First-principles data

hydroxylated α-cristobalite SiO2(101) (single silanols, 4.9 OH/nm²), reaction O-SiH3* + MeOH → O-SiH2(OMe)* + H2 (co-reactant's ligand exchange; following O-H* + SiH3(NiPr2) → O-SiH3* + HNiPr2; the grafted Si is bonded to one O of the surface), lateral cell size 1.63 nm² / HSE06-D3(BJ)//r²SCAN+rVV10 with a ωB97M-V cluster correction (remark: not checked against measurements) / binding energy of the reactant to the surface (negative if bound): -0.74 eV / overall reaction energy ΔE (isolated reactants → isolated products): -1.25 eV / reaction energy ΔE_r before product desorption, referenced to the separated reactants: -1.31 eV / energy of desorption of the volatile reaction product: 0.07 eV
clean AlN(0001) slab with Al adatoms in 2×2 periodicity, reaction NH2N(CH3)2(g) → NH2* + N(CH3)2* (dissociative adsorption; NH2 goes to the Al rest atom and N(CH3)2 to the Al adatom) at an adatom and the nearest rest atom (bare Al and bare Al), lateral cell size 1.00 nm² / r²SCAN+rVV10 (remark: not checked against measurements) / binding energy of the reactant to the surface (negative if bound): -1.82 eV / reaction energy relative to the separated reactants: -4.69 eV